{"formula": "nickel monoaluminide", "sg": "Pm-3m", "case": "Cl randomly substituted for Ni, concentration 6% on the nickel sublattice, 2.8 per 100 sites overall", "xc": "DFT (PBEsol)", "typical distance from Cl to the nearest Cl [Å]": 4.94, "typical distance from Cl to the nearest Ni [Å]": 2.61, "typical distance from Cl to the nearest Al [Å]": 2.40, "typical distance from Ni to the nearest Ni [Å]": 2.80, "typical distance from Ni to the nearest Al [Å]": 2.43, "typical distance from Al to the nearest Al [Å]": 2.80}